DFT results

wurtzite-type Al0.67Sc0.33N substituted with zinc on 12.5% of the cation sites and compensating nitrogen vacancies on 4.17% of the nitrogen sites, zero external stress, random alloy modelled by one Al26Sc16Zn6N46 SQS / r²SCAN+rVV10 / ECN(Al) 3.9 / average bond length of Al 1.898 Å / ECN(Sc) 4.0 / average bond length of Sc 2.092 Å / ECN(Zn) 3.1 / average bond length of Zn 1.974 Å
AlN (wurtzite), Zn content 4.17% and Hf content 4.17% of cation sites, zero external stress, random alloy modelled by one Al44Zn2Hf2N48 SQS / r²SCAN+rVV10 / ECN(Al) 4.0 / average bond length of Al 1.892 Å / ECN(Zn) 4.0 / average bond length of Zn 2.028 Å / ECN(Hf) 4.0 / average bond length of Hf 2.030 Å
sphalerite-structure AlN:Er (8.33 at.% of cations), zero external stress, random alloy modelled by one Al44Er4N48 SQS / r²SCAN+rVV10 / ECN(Al) 4.0 / average bond length of Al 1.900 Å / ECN(Er) 4.0 / average bond length of Er 2.169 Å / ECN(N) 3.8 / average bond length of N 1.908 Å
rock-salt phase of Al0.75Sc0.25N containing 2.08 at.% Zn (cation basis) and 2.08 at.% O (anion basis), zero external stress, random alloy modelled by one Al35Sc12ZnN47O SQS / r²SCAN+rVV10 / ECN(Al) 5.9 / average bond length of Al 2.054 Å / ECN(Sc) 5.9 / average bond length of Sc 2.151 Å / ECN(Zn) 5.8 / average bond length of Zn 2.141 Å